1. Cu(110) (clean surface), bis(ethylcyclopentadienyl)ruthenium adsorbed, 1.08 nm² cell: optB88-vdW//r²SCAN+rVV10 (remark: not checked against measurements; crowded by its periodic images) adsorption energy of the intact molecule, negative when bound -1.08 eV
2. amorphous HfO2 film surface with an areal OH density of 6.7/nm², (cyclopentadienyl)tris(dimethylamido)zirconium adsorbed on a full inhibitor layer of (dimethylamino)trimethylsilane (bound by SiMe3(NMe2) + H* → SiC3H9* + C2H7N; 2.5 per nm²), less one molecule per cell,, 1.19 nm² cell: r²SCAN+rVV10 (remark: not checked against measurements; one patch of a glass that a learned potential made) adsorption energy of the intact molecule, negative when bound -1.14 eV
3. bare cubic TaN(100), distorted, reaction Mo(cht)(CO)3 → C10H7MoO3* + H* (by C-H scission, on the surface's metal atoms; Mo(cht)(CO)3 = tricarbonyl(cycloheptatriene)molybdenum), 1.54 nm² cell, gas at 10 Pa: transition-state theory on optB88-vdW//r²SCAN+rVV10 (remark: r2SCAN+rVV10 missed its lab check on sticking probabilities; a structure isn't fully relaxed; its electronic state is in doubt; the adsorbed molecule has a nearly broken bond; the ideal slab's distortion is peculiar to this cell) Arrhenius Ea of the reaction from the adsorbed state at 250 °C 0.86 eV, log k (base 10, k in s⁻¹) for the surface reaction from the adsorbed state at 250 °C 5.1
4. W(110) (clean surface), reaction Hf(NMe2)4 → Hf(NMe2)3* + NMe2* (Hf(NMe2)4 = tetrakis(dimethylamido)hafnium) at a full inhibitor layer of octylphosphonic acid (bound by OctPO3H2 → PC8H18O3* + ½ H2; 5.4 per nm²), 1.48 nm² cell, gas at 10 Pa: transition-state theory on r²SCAN+rVV10 (remark: not checked against measurements; a surface atom is drawn up, over an unknown barrier; from a constrained structure, not a true saddle; its electronic state is in doubt; the final products' energy is unknown; the inhibitors move aside, over an unknown barrier; with estimated vibrations) log10 of the net turnover frequency in s⁻¹ at 150 °C, neglecting competing reactions -184.0, log10 of the net turnover frequency in s⁻¹ at 250 °C, neglecting competing reactions -150.2, log10 of the net turnover frequency in s⁻¹ at 350 °C, neglecting competing reactions -127.2
5. TiN(111) + 1 ML O (next-layer N sites) + 1/3 ML H (on O), reaction Ru(tmm)(CO)3 → Ru(tmm)(CO)2* + CO (Ru(tmm)(CO)3 = tricarbonyl(trimethylenemethane)ruthenium) at a full inhibitor layer of 3-hexyne (bound by hexyne + H* → C6H11*; 3.1 per nm²), less one molecule per cell,, 1.62 nm² cell: optB88-vdW//r²SCAN+rVV10 (remark: not checked against measurements; a spectator ligand has slipped on or left its metal; from a constrained structure, not a true saddle; the true top may be higher) saddle-point energy relative to the isolated reactants 2.27 eV, surface reaction barrier starting from the adsorbed state 2.92 eV, increase in TS energy caused by the inhibitor, relative to the uninhibited surface, each at its best site 1.36 eV
6. methylated a-SiO2 (SiOCH model) with 2.8 Si-CH3 and 1.4 OH per nm², Si(NCO)4 adsorbed, 1.45 nm² cell: optB88-vdW//r²SCAN+rVV10 (remark: not checked against measurements; one patch of a glass that a learned potential made; the slab may have a lower form) adsorption energy of the intact molecule, negative when bound -1.06 eV
7. Ru(10-10) (clean surface), reaction HfCl4 → HfCl3* + Cl* at a full inhibitor layer of (dimethylamino)trimethylsilane (bound by SiMe3(NMe2) → SiC5H14N* + ½ H2; 2.2 per nm²), less one molecule per cell,, 0.92 nm² cell: rev-vdW-DF2//r²SCAN+rVV10 (remark: not checked against measurements; its electronic state is in doubt; r2SCAN+rVV10's magnetism here may be an artefact) saddle-point energy relative to the isolated reactants -3.02 eV, surface reaction barrier starting from the adsorbed state 0.21 eV, increase in TS energy caused by the inhibitor, relative to the uninhibited surface, each at its best site 0.68 eV, adsorbed-product state energy with respect to the isolated reactants -3.26 eV
8. wurtzite ZnO(0001) surface hydroxylated with 5.6 OH/nm² at bridging sites, tetrakis(dimethylamido)hafnium adsorbed on a full inhibitor layer of aniline (bound by aniline + OH* → C6H6N* + H2O; 4.9 per nm²), 1.44 nm² cell: r²SCAN+rVV10 (remark: not checked against measurements; the polar slab has an unscreened field) adsorption energy of the intact molecule, negative when bound -0.69 eV
9. Mo native oxide, modeled as a-MoO3 with 4.1 OH/nm², reaction [C5H4N]H* + MoO2Cl2 → [C5H4N]MoO2Cl* + HCl at a full inhibitor layer of pyridine (bound by pyridine → C5H4N* + H*; 2.0 per nm²), 1.46 nm² cell: r²SCAN+rVV10 (remark: not checked against measurements; from a constrained structure, not a true saddle; one patch of a glass that a learned potential made) saddle-point energy relative to the isolated reactants -0.36 eV
10. H/Ge(100)-(2×1) at one H per dimer atom, MoOCl4 adsorbed, 1.28 nm² cell: r²SCAN+rVV10 (remark: not checked against measurements; an electron probably moves on adsorption) adsorption energy of the intact molecule, negative when bound -0.98 eV